Simulation summary

1. Ge2 O6 Ti1 in C2: HSE06 calculated E_g (direct) 5.848 eV
2. zinc silicon nitride in P3m1: RPBE (remark: doubtful: it includes the strain energy of another functional's geometry) formation energy from the elements -0.44 eV/atom
3. Al2 Co1 Rh1 (1 1 0) surface in P4/mmm, film 8.3 angstroms in thickness: WC magnetic moment 0.07 Bohr magnetons per atom
4. Al1 Ga1 P2 in P-4m2, neutral H_i center, 32-atom cell, μ_i = μ_i(pure element): PBEsol energy of formation 1.76 eV
5. selenium in P3121, Sb_Se center, 1 in every 27 substituted: PBE (remark: doubtful: it includes the strain energy of another functional's geometry) substitution energy E_sub -0.14 eV
6. Sn2ZrTiS8 in P2/m: PBE+D3(BJ) average distance d_avg from Sn to the 6 nearest atoms 2.572 Å
7. Be2 Cd1 Hg1 S4 (11-20) surface in P3m1, film 7.5 angstroms in thickness: PBEsol electron affinity 4.03 eV
8. Mo1 Se1 Te1 in P63mc, sheet, 2-layer stack: LDA (remark: doubtful) electron affinity 4.98 eV
9. Mg2 N4 Si1 Sn1 in I-4: PBE+D3 m_h* (harmonic average over directions) 1.074 m_0
10. aluminum antimonide (1 1 0) surface, film 8.8 angstroms in thickness: PBE specific surface energy 0.54 J m⁻²
11. sphalerite-type cadmium selenide (1 1 0) surface, film 13.2 angstroms in thickness: HSE06@PBE electron affinity 4.44 eV; vs lab value: CdSe (hexagonal, P63mc): electron affinity 4.95 eV
12. Hf1 Se8 Sn2 Zr1, sheet: r2SCAN work function Φ 6.20 eV
13. Al1 Ga2 In2 P5 (11-20) surface in R3m, film 7.9 angstroms in thickness: LDA valence band maximum below the vacuum level 5.53 eV
14. Al1 B2 Mn1 V1 (0 1 0) surface in Amm2, film 8.7 angstroms in thickness: PBEsol (remark: doubtful) density of states within about 0.2 eV of the Fermi energy 0.764 states/eV per atom
15. Ni1 Si2 Ti1 in P4/mmm, vanadium incorporated on the Ti sublattice, 1 in every 8 substituted: PET-OMat-S (machine-learned potential) substitution energy E_sub 0.65 eV
16. 3R-indium monoselenide, sheet, 2-layer stack: PET-OMAD-S+D3(BJ) (machine-learned potential) cleaving energy 0.51 J m⁻²